{"compound": "LuNi", "space_group": "Pm-3m", "method": "r²SCAN", "cell volume per atom [Å^3/atom]": 18}
{"compound": "CaHgTe2", "space_group": "C2/m", "method": "DD-r²SCANH with spin-orbit coupling", "DD-r²SCANH Eg(min. direct) − Eg(fundamental) [eV]": 0.03}
{"compound": "PtSn₄", "space_group": "Ccce", "system": "H interstitial", "method": "r²SCAN", "H–host binding energy for a single guest atom [eV]": -0.68, "excess volume of the cell with one added H atom over the pristine cell [Å3]": 7.4, "net cell magnetic moment change ΔM for one added H atom [Bohr magnetons]": 0.00}
{"compound": "sillenite Bi₁₂GeO₂₀", "method": "r²SCAN", "total magnetic moment per atom [Bohr magnetons per atom]": 0.0}
{"compound": "Ge₂SiO₆", "space_group": "Ibam", "method": "r²SCAN+rVV10", "crystallographic density Dx [g cm⁻³]": 3.42, "formation energy ΔEcp relative to the most competing phases [meV/atom]": 116, "cohesion energy [eV atom⁻¹]": 5.51}
{"compound": "Bi₃ThGe₅BO₁₈", "space_group": "P1", "method": "r²SCANh", "calculated Eg^dir [eV]": 4.30, "crystallographic density Dx [g cm⁻³]": 6.40}
{"compound": "SrSc₄Ru₂Sn", "space_group": "Cmcm", "method": "r²SCAN+rVV10", "crystallographic density Dx [g cm⁻³]": 5.38, "formation energy ΔEcp relative to the most competing phases [meV/atom]": -7, "cohesion energy [eV atom⁻¹]": 5.07, "total DOS at the Fermi energy [per eV per atom]": 0.29}
{"compound": "BaCu2SnSe4", "space_group": "Ama2", "method": "HSE", "calculated Eg^dir [eV]": 1.57, "calculated SOC-corrected band gap [eV]": 1.50, "measured": "band gap 1.72 eV (orthorhombic), band gap 1.8 eV"}
{"compound": "Dy10TiSi9O34", "space_group": "Cm", "method": "r²SCAN", "single-particle level of the hole polaron measured from the VBM [eV]": 3.93, "stabilisation energy of the self-trapped hole relative to the delocalised hole [eV]": 2.34}
{"compound": "Ni₃Pt₇B", "space_group": "Cmcm", "method": "r²SCAN", "remark": "the magnetic order is undecided", "max. atomic moment [Bohr magnetons]": 1.04, "magnetisation μ0M [T]": 0.30, "magnitude of the spin polarization at the Fermi level [%]": 17, "energetic preference for ferromagnetism over the lowest-lying alternative ordering [meV per magnetic atom]": 2}
{"compound": "WMoN₄H₄ (0001)", "space_group": "P6̄m2", "method": "HSE06, as a correction to r²SCAN+rVV10", "IP (HSE06, most stable facet) [eV]": 2.95, "HSE06 electron affinity [eV]": 0.86}
{"compound": "Cu16Se3S5", "space_group": "P2", "method": "HSE", "calculated Eg^dir [eV]": 1.70}
{"compound": "VSbO₄ (0 1 0)", "space_group": "C2/c", "method": "r²SCAN", "remark": "perhaps lowered by a distortion", "surface energy [J/m2]": 0.2}
{"compound": "Zn2AuAlS4", "space_group": "R-3m", "system": "(11-26) surface", "method": "r²SCAN", "surface energy [J/m2]": 0.5}
{"compound": "GdAg8CuHg14B8Se32", "space_group": "P-4", "method": "HSE", "calculated energy band gap [eV]": 0.7}
{"compound": "EuY17Ga5SiO36", "space_group": "Cm", "method": "r²SCAN", "enthalpy of formation [eV atom⁻¹]": -3.5}